Within r²SCAN-D4/SMD//B3LYP-D4 with no outer waters, the aqueous conversion of [In(C2H6O2)(H2O)5]³⁺ (octahedral, singlet, ligand bound by 1 alcohol OH, protonated at alcohol O and coordinated alcohol O) to [In(C2H6O2)(H2O)7]³⁺ (square antiprismatic, singlet, ligand bound by 1 alcohol OH, protonated at alcohol O and coordinated alcohol O) (balanced by liquid water; ligand, in any protonation state: ethylene glycol) (remark: not checked against measurements) is found to have a standard free energy change ΔG° at 25 °C of 19.6 kJ/mol. the aqueous conversion of [In(C3H2O4)(OH)(H2O)3] (octahedral, singlet, ligand bound by 2 carboxyl O) to [In(C3H2O4)(OH)(H2O)4] (octahedral, singlet, ligand bound by 1 carboxyl O) (balanced by liquid water; ligand, in any protonation state: malonate) was studied in ωB97M-V/SMD//B3LYP-D4 with no outer waters (remark: not checked against measurements), where its standard free energy change ΔG° at 25 °C equals 29.8 kJ/mol.